Simulation summary

r2SCAN+rVV10 run on MgF2(110), reaction Mg* + 2 F* + 2 iPrOH(g) → Mg vacancy + Mg(OiPr)2(g) + 2 HF(g) at a top Mg atom (originally bonded to 5 F), 1.58 nm² surface cell (remark: this method missed its lab check on which materials etch) finished: total reaction energy per atom removed = 7.54 eV
r2SCAN+rVV10 run on fivefold-coordinated site on ScF3(100), reaction Sc* + 3 F* + THF(g) → Sc vacancy + ScF3(THF)(g) at a top Sc atom (originally bonded to 5 F), 1.62 nm² surface cell (remark: not checked against measurements; includes a rearrangement of the surface; the vacancy's form may be peculiar to r2SCAN+rVV10) finished: total reaction energy per atom removed = 3.88 eV
HSE06-D3(BJ)//r2SCAN+rVV10 run on β-ZrF4(100) with one added ZrF4 unit, reaction Zr* + 4 F* + 2 SiBr4(g) → ZrF2Br2(g) + 2 SiFBr3(g) at the added Zr atom (originally bonded to 6 F), 1.54 nm² surface cell (remark: r2SCAN+rVV10 missed its lab check on which materials etch) finished: total reaction energy per atom removed = 1.06 eV
RPBE//r2SCAN+rVV10 run on alpha-AlF3 (01-12) slab with one surplus AlF3 formula unit on the surface, reaction Al* + 3 F* + 3 H2O(g) → Al(OH)3(g) + 3 HF(g) at the added Al atom (originally bonded to 5 F), 1.92 nm² surface cell (remark: r2SCAN+rVV10 missed its lab check on which materials etch) finished: total reaction energy per atom removed = 3.29 eV